* BaLa2O2 (I4/mmm): AM05 (remark: doubtful: it includes the strain energy of another functional's geometry) formation enthalpy -2.2 eV/atom
* InSiTe3 (C2/m, monoclinic): r2SCAN+D3(BJ) formation enthalpy -0.3 eV/atom